Simulation summary

DFT (r2SCAN) run on amorphous In-Zn mixed oxide with a molar In-to-Zn ratio of 1:5, Zn atom (neighbours O at 1.87, 1.93 and 2.15 Å; H at 1.76 Å; nearest metal Zn at 2.58 Å; 1.76 Å from the defect) at an O vacancy holding one H (charge -1; as H on metal; the missing O was bonded to 4 Zn; nearest metals Zn at 1.9 Å, Zn at 1.9 Å, Zn at 2.0 Å, Zn at 2.5 Å and In at 3.0 Å) (remark: not checked against measurements; a learned potential made the glass; it may ionize in a larger cell; metals trap two of the electrons, and in HSE06 such forms are almost never as stable as charge +1; without the cell's charged background, about 0.2 eV higher per unit of positive charge; with the core hole its sign may differ) finished: initial-state Zn 1s binding-energy shift (relative to its element's mean in the defect-free film) = 0.77 eV, initial-state Zn 1s binding-energy shift (relative to the same atom without the defect) = 0.72 eV
DFT (r2SCAN) run on amorphous Ga-Zn mixed oxide with a molar Ga-to-Zn ratio of 1:1, Zn atom (bonded to 5 O; 3.32 Å from the defect) at interstitial H (charge -1; as a hydroxyl; nearest metals Zn at 2.5 Å, Zn at 2.6 Å, Zn at 3.0 Å, Ga at 3.0 Å and Zn at 3.2 Å) (remark: not checked against measurements; a learned potential made the glass; metals trap two of the electrons; without the cell's charged background, about 0.2 eV higher per unit of positive charge; with the core hole its sign may differ) finished: initial-state Zn 1s binding-energy shift (relative to its element's mean in the defect-free film) = -0.42 eV, initial-state Zn 1s binding-energy shift (relative to the same atom without the defect) = 0.04 eV